{"compound": "chalcopyrite AgAlSe2", "system": "at 0.5 GPa", "method": "GLLB-SC", "computed bandgap [eV]": 2.59, "measured": "AgAlSe2 (chalcopyrite, I-42d) at ambient pressure: band gap = 2.55 eV"}
{"compound": "orthorhombic V2Pd", "space_group": "#69", "method": "LDA", "computed bandgap [eV]": 0.00}
{"compound": "trigonal W2Ti4C5Si", "space_group": "#156", "system": "at the lattice parameters of W2Mo4C5Si", "method": "r2SCAN+SOC", "computed bandgap [eV]": 0.00}
{"compound": "rhombohedral GeSiC2", "space_group": "#160", "system": "sheared by +1.2% between the [1-100] and [0001] axes", "method": "LAK", "computed bandgap [eV]": 0.87}